We ran HISS on an Al substitutional on Sn ($\mathrm{Al_{Sn}}$) in LaPtSn (P31m, no. 157) (substituted fraction x = 1/9) and found that its mean density of states in a window of roughly ±0.4 eV centred on E$_{F}$ is 0.211 states/eV per atom. When Au substituting for Pt (8-fold site) in YPt3As (I4mm) (1 in 15) is calculated with N12, the mean density of states in a window of roughly ±0.4 eV centred on E$_{F}$ is 0.473 states/eV per atom. When an Ag substitutional on Bi ($\mathrm{Ag_{Bi}}$) in Pt$_{5}$GaBi (P4/mmm, no. 123) (substituted fraction x = 1/4) is calculated with r²SCAN+SOC, the mean density of states in a window of roughly ±0.4 eV centred on E$_{F}$ is 0.514 states/eV per atom. When a neutral missing Co atom ($\mathrm{Va_{Co}}$) in VFeCoGa (F$\bar{4}$3m, no. 216) (32-atom host supercell) is calculated with r²SCAN+rVV10 (remark: doubtful), the mean density of states in a window of roughly ±0.4 eV centred on E$_{F}$ is 0.485 states/eV per atom, the near-E$_{F}$ spin polarization is 31.18 %, the total spin moment per cell is 4.817 Bohr magnetons and the largest local spin magnetic moment μ$_{spin}$ is 1.784 Bohr magnetons.